First-principles data

bare W(110), reaction MoOF4 → MoF4* + O* at a full inhibitor layer of bis(dimethylamino)dimethylsilane (bound by SiMe2(NMe2)2 → SiC4H12N* + C2H6N*; 1.3 per nm²), less one molecule per cell,, 1.48 nm² cell by r²SCAN+rVV10 -> Bader charge of the reacting W atom at the transition state 0.36 e, Bader charge of the reacting Mo atom at the transition state 1.59 e, Bader charge of the reacting O atom at the transition state -1.12 e